DFT results

Formula, Symmetry, Method, Remark, Net moment [μB/atom]
BeGa2O4, Fd-3m, r²SCAN, -, 0.0
GdO, "P3m1, #156", r²SCAN+rVV10, the magnetic order is undecided, 0.3
In₂VO₄(AsO₄), "Pmmn, #59", r²SCAN, -, 0.0
LaTiSbO₆, "P312, #149", r²SCAN, -, 0.0
RbAl₂SbTe₂, "P4̄m2, #115", HSE06+D3, -, 0.0
Mo₃Pd₂₅In₄, "Pm3̄m, #221", r²SCAN, -, 0.0
Pt2SnSb, P21/m, r²SCAN, -, 0.0
YTiO2N, P212121, r²SCAN, -, 0.0
ZrGe₂, "Cmmm, #65", r²SCAN, -, 0.0
Ca₅Ni₄V₆O₂₄, "I4₁22, #98", r²SCAN+U+rVV10, the magnetic order is undecided, 0.0
K₂Pt₃Ge₃, "Cmcm, #63", r²SCAN, -, 0.0
SrPt₅Si, "P4/mmm, #123", r²SCAN, -, 0.0
Rb2CaBr2F2, I4/mmm, r²SCAN+rVV10, -, 0.0
Hg(NO3)2, Ccce, r²SCAN+D4, -, 0.0
Ca2HgGa, Pmc21, revTPSS, -, 0.0
Ca₂PdSn(SO₄)₆, "R3, #146", HSEsol, -, 0.0